Computed values

formula & symmetry & theory & result & experiment \\
\hline
Na$_2$ZnGeSe$_4$ & #82 & r²SCAN+rVV10 & density ρ 4.05 g/cm^3; energy of cohesion 3.20 eV atom⁻¹ & - \\
thiospinel CuTi$_2$S$_4$ & - & DFT (r2SCAN) & density ρ 3.84 g/cm^3; energy relative to competing phases -25 meV/atom; energy of cohesion 4.94 eV atom⁻¹; DOS at the Fermi level 0.46 per eV per atom & - \\
silver manganese selenide (AgMnSe$_2$) & #160 & DFT (r2SCAN) & density ρ 6.10 g/cm^3; energy of cohesion 3.30 eV atom⁻¹; DOS at the Fermi level 0.401 per eV per atom & - \\
Ca-Mg-Hg compound Ca$_3$Mg$_2$Hg$_3$ & #193 & DFT (r2SCAN) & density ρ 6.06 g/cm^3; energy relative to competing phases 24 meV/atom; energy of cohesion 1.84 eV atom⁻¹; DOS at the Fermi level 0.52 per eV per atom & - \\
Cr-Fe-Al compound CrFeAl$_4$ & #1 & DFT (r2SCAN) & density ρ 4.27 g/cm^3; energy relative to competing phases 96 meV/atom; energy of cohesion 3.89 eV atom⁻¹; DOS at the Fermi level 0.41 per eV per atom & - \\
Rb2K3TlCd2Ga2Se8 & P21 & DFT (r2SCAN) & density ρ 4.36 g/cm^3; energy relative to competing phases 5 meV/atom; energy of cohesion 2.98 eV atom⁻¹ & - \\
cesium titanium telluride (Cs$_2$TiTe$_3$) & #63 & r²SCAN+rVV10 & density ρ 4.63 g/cm^3; energy relative to competing phases -26 meV/atom; energy of cohesion 3.48 eV atom⁻¹ & - \\
Pb3Sb8S15 & C2/c & r²SCAN+rVV10 & density ρ 5.11 g/cm^3; energy relative to competing phases -1 meV/atom; energy of cohesion 3.40 eV atom⁻¹ & density = 5.23 g/cm³ (fuloppite, given as specific gravity) \\